DFT results

crystal, system, method, VBM depth below vacuum [eV]
w-BN, "(11-20) face, 3.8 Å thin film", HSE06@PBE, 7.08